First-principles data

r2SCAN+rVV10 predicts that Au₆Rb₃Se₅Tl [P31m, #157] has a G of 7 GPa and a Young's modulus E of 18 GPa.
r2SCAN+U+rVV10 gives trivanadium pentoxide [P2/c, #13] a G of 94 GPa and a Young's modulus E of 246 GPa.
r2SCAN+rVV10 gives Nb₄O₅ [Cmmm, #65] a G of 117 GPa and a Young's modulus E of 301 GPa.
r2SCAN predicts that AlMn₄O₂₄Sb₄Sr₇ [P1, #1] has a G of 70 GPa and a Young's modulus E of 181 GPa.
r2SCAN predicts that Ge₄Pd₃ [R3̄m, #166] has a G of 30 GPa and a Young's modulus E of 84 GPa.
r2SCAN predicts that FeIr₁₇Mg₃₆ [P4/mmm, #123] has a G of 50 GPa and a Young's modulus E of 125 GPa.
r2SCAN+rVV10 gives C₃H₃O₃N₇ [P1̄, #2] a G of 9 GPa and a Young's modulus E of 22 GPa.
r2SCAN+rVV10 predicts that Ba2Zn3Ga5 [P-4m2] has a G of 38 GPa and a Young's modulus E of 93 GPa.
r2SCAN gives Ti8C3N2 [R-3m] a G of 110 GPa and a Young's modulus E of 277 GPa.
r2SCAN predicts that RuTmZn [Imma, #74] has a G of 44 GPa and a Young's modulus E of 119 GPa.
r2SCAN+rVV10 gives La₄O₁₂Ti₃ [R3̄, #148] a G of 82 GPa and a Young's modulus E of 212 GPa.
r2SCAN+rVV10 predicts that stibnite-type BiSbSe₃ has a G of 15 GPa and a Young's modulus E of 39 GPa.